First-principles data

amorphous InGaZnO4, O atom (neighbours Zn at 1.85 Å (which has 3 O), Zn at 1.97 Å (5 O), In at 2.09 Å (5 O); 2.97 Å from the defect) at an O vacancy (charge +2; the missing O was bonded to 2 In, 1 Ga and 1 Zn; nearest metals Zn at 2.5 Å, In at 2.5 Å, Ga at 2.7 Å, In at 2.8 Å and Zn at 3.1 Å), 1 eV broadening, energy scale calibrated to ZnO's measured peak | r²SCAN with half a core hole (remark: such values missed their lab check; a learned potential made the glass) | O K-edge XANES onset energy at σ = 0.25 Mb 531.41 eV | center of mass of the O K-edge XAS spectrum between 528 and 548 eV 538.90 eV | O K-edge XAS peak position (1st of 3 peaks) 533.9 eV | energy position of oxygen K-edge XANES peak 2 of 3 542.7 eV | O K-edge photoabsorption peak location (no. 3 of 3) 546.0 eV